When AlFI2_ads → AlI2_ads + F_ads on aluminum-terminated Ni2Al3(10-11) is calculated with r2SCAN+rVV10//rev-vdW-DF2 (remark: the same calculation in rev-vdW-DF2 missed its lab check), the activation barrier from the adsorbed reactant is 0.61 eV and the energy of the transition state relative to the gas-phase reactant is -2.28 eV.

We ran PBEsol on r2SCAN+rVV10 geometries on a freestanding (101)-oriented tetragonal ZrO2 (P42/nmc) thin film with a thickness of 6 cation layers (indices referred to a 3.6 × 3.6 × 5.2 Å cell, clean surfaces, 1 Zn substituting for Zr and 1 O vacancy per 45 Å² surface cell, dopants in the top cation layer) (remark: the same calculation in r2SCAN+rVV10 missed its lab check; the doped film is only metastable; the doped film is only metastable with the dopants in the middle; includes a rearrangement of a face with the dopants in the middle) and found that its segregation energy from the film's middle (negative if favorable) is -1.291 eV per Zn.